| crystal | space group | case | functional | E_vac − E_F [eV] |
|---|---|---|---|---|
| BaPt2Sb2 | C2/m, No. 12 | (001)-oriented surface, outermost layer Ba, subsurface Pt | DFT (r2SCAN) | 2.19 |
| BaPd2Sb2 | I4/mmm | (001) surface, ending in Ba over Sb | r²SCAN+rVV10 | 1.90 |
| Co16Si7Ta6 G phase | - | (100)-oriented surface, outermost layer 4 Si, subsurface Ta | DFT (r2SCAN) | 4.54 |
| antiperovskite IrMn3N | Pm-3m, No. 221 | (111)-oriented surface, outermost layer Mn3Ir, subsurface N | DFT (r2SCAN) | 4.52 |
| AlCrMnV | F-43m, No. 216 | (110)-oriented surface, outermost layer AlCrMnV, subsurface AlCrMnV | DFT (r2SCAN) | 4.60 |
| B4ErMo | Pbam, No. 55 | (211)-oriented surface, outermost layer Mo2B7, subsurface Er2B | DFT (r2SCAN) | 4.11 |
| CNbTa | C2/m, No. 12 | (001)-oriented surface, outermost layer C, subsurface Ta | DFT (r2SCAN) | 5.17 |
| TaAs2 | C2/m | (001) surface, ending in As over Ta | DFT (r2SCAN) | 5.13 |
| Au5V | Cmmm, No. 65 | (001)-oriented surface, outermost layer 3 Au, subsurface VAu2 | DFT (r2SCAN) | 4.87 |
| Cu3Sn | Cmcm, No. 63 | (110)-oriented surface, outermost layer Cu, subsurface Cu, Sn, Cu and Cu | DFT (r2SCAN) | 4.57 |
| GaIn4Zn | I422, No. 97 | (110)-oriented surface, outermost layer In, subsurface ZnGa | DFT (r2SCAN) | 4.02 |
| BaAu5 | P6/mmm | (0001) surface, ending in BaAu2 over 3 Au | DFT (r2SCAN) | 3.45 |
| B2Ti3 | P4/mbm, No. 127 | (001)-oriented surface, outermost layer TiB2, subsurface 2 Ti | DFT (r2SCAN) | 3.29 |
| Pt2SnY | P6_3/mmc, No. 194 | (10-10)-oriented surface, outermost layer 2 Sn, subsurface YPt2 | DFT (r2SCAN) | 4.42 |
| α-zirconium monosilicide | Pnma, No. 62 | (210)-oriented surface, outermost layer Si, subsurface Zr | DFT (r2SCAN) | 4.13 |
| beta-Mn-type Ag2Pd3S | - | (110)-oriented surface, outermost layer 2 Ag (out of Ag2S), subsurface 2 Ag | DFT (r2SCAN) | 4.37 |
| Sc4CN | P2/m | (20-1) surface, ending in Sc over Sc, N and Sc | DFT (r2SCAN) | 3.70 |
| La6P2Te3S | C2/m | (001) surface, ending in S over La | r²SCAN+rVV10 | 3.47 |
| B2Ru3Yb | P6/mmm, No. 191 | (0001)-oriented surface, outermost layer YbB2, subsurface 3 Ru | DFT (r2SCAN) | 2.34 |
| CrSb2 | Pnnm | (101) surface, ending in Sb over Cr | DFT (r2SCAN) | 4.39 |
| antiperovskite GeOSr3 | Pnma, No. 62 | (110)-oriented surface, outermost layer half a plane of Sr4Ge2, subsurface Sr | r²SCAN+rVV10 | 2.44 |
| Ga3Pt5 | Cmmm, No. 65 | (110)-oriented surface, outermost layer half a plane of Pt, subsurface Ga | DFT (r2SCAN) | 4.82 |
| LaRhP | I41md | (001) surface, ending in La over P | DFT (r2SCAN) | 2.49 |
| C36 HfZn2 | P63/mmc | (10-11) surface, ending in HfZn2 over Zn | DFT (r2SCAN) | 4.29 |